Formula	Space group	Case	Method	Result
Li3BrI2	Imm2	-	HSE06	calculated band gap Eg 5.35 eV
Ir4P4Te3S	R3	-	r2SCAN+D3(BJ)-ATM	atomic volume 17.7 Å3/atom
Sn2Ag	Fm-3m	(111) in-plane biaxial strain of -0.8%	HSEsol	atomic volume 24.6 Å3/atom
Ti3NbSb2P2	P3m1	uniaxial [0001] strain of -1.5%	HSE06	calculated band gap Eg 0.00 eV